Crystal & System & Functional & Remark & Result \\
\hline
single Ca atom on freestanding 1T-HfSe$_2$ monolayer with one Se vacancy in the top Se layer & at the transition state for passing through & r²SCAN+rVV10 & the spin state depends on the k-mesh & Hirshfeld moment of Ca 0.05 μB; net spin moment 2 μB \\
polar orthorhombic (Pca21) ZrO2 with Al on 6.25% of the cation sites and H on 3.12% of the anion sites & stress-free, one quasi-random Zr30Al2O62H2 cell, single domain, axis 1 the long one and 3 along the polarization as counted from fluorite & PBEsol & not checked against measurements & piezoelectric constant d33 -3.8 pm/V; piezoelectric constant d31 -2.4 pm/V; piezoelectric constant d32 -3.0 pm/V; piezoelectric constant d15 -3.8 pm/V; piezoelectric constant d24 9.9 pm/V; piezoelectric constant d33,f of a clamped film (along c) -5.66 pm/V \\
amorphous phase of In-Ga-Zn-O with 1:4:1 cation stoichiometry & O atom (neighbours Ga at 1.97 Å (which has 4 O), Zn at 2.00 Å (5 O), Ga at 2.04 Å (5 O), In at 2.16 Å (6 O); H at 2.25 Å; 2.25 Å from the defect) at interstitial H (charge -1; as H on metal; nearest metals Ga at 1.6 Å, Ga at 1.8 Å, Zn at 2.8 Å, Ga at 3.1 Å and In at 3.2 Å) & HSE06 ΔSCF on r²SCAN geometries & not checked against measurements; a learned potential made the glass; usually not the lowest form at this charge; without the cell's charged background, about 0.2 eV higher per unit of positive charge & core-level O 1s binding-energy shift (relative to its element's mean in the defect-free film) -0.34 eV \\
Ga_Si defect near the interface of Si$_3$N$_4$ with the polar faces of GaN & 5.6 Å into the amorphous Si3N4 from interface 1, the Ga face, (0001), of GaN against Si3N4, at a site bonded to 4 N & HSE06 & one site in one model; a metastable level; this method missed its lab check & vertical level above valence band of GaN (charge 0 to -1) 2.71 eV; relaxation energy after the vertical transition (charge 0 to -1) 1.20 eV; vertical level above valence band of GaN (charge -1 to 0) 0.62 eV; relaxation energy after the vertical transition (charge -1 to 0) 0.89 eV; mass-weighted displacement ΔQ between the charge states (0/-1) 1.9 amu^½ Å \\
amorphous Ga2O3 & O atom (of those within 4 Å) whose 1s level changes most at an O vacancy (charge +2) & HSE06 ΔSCF on r²SCAN geometries & not checked against measurements; a learned potential made the glass; some sites aren't minima in HSE06; some sites include a lasting rearrangement of the glass & scatter (1σ) of the core-level O 1s binding-energy shift (over 39 sites) 0.50 eV \\
reaction H$_2$* → 2 H* on Ir(111) precovered with 2.5 Me-amd per nm² & 1.61 nm² cell, Me-amd: N,N'-dimethylacetamidinate & rev-vdW-DF2 & not checked against measurements & reaction energy (each species adsorbed separately) -0.87 eV \\
amorphous indium zinc oxide with an atomic In:Zn ratio of 1:5 & O atom (bonded to 1 In and 3 Zn; 2.67 Å from the defect) at interstitial H (charge -1; as H on metal; nearest metals Zn at 1.6 Å, Zn at 1.7 Å, Zn at 2.4 Å, Zn at 2.5 Å and In at 3.1 Å) & r2SCAN & such values missed their lab check; a learned potential made the glass; usually not the lowest form at this charge & quadrupole coupling C_Q of ¹⁷O 2.85 MHz; field-gradient asymmetry η 0.09 \\
bilayer of GaSe-type GaInTe2 (Te-Ga-In-Te from the bottom) in AbbA BccB stacking & sites lettered from the bottom, anions in capitals & rev-vdW-DF2 & not checked against measurements & valence band maximum relative to the vacuum above -5.271 eV; conduction band minimum relative to the vacuum above -4.510 eV \\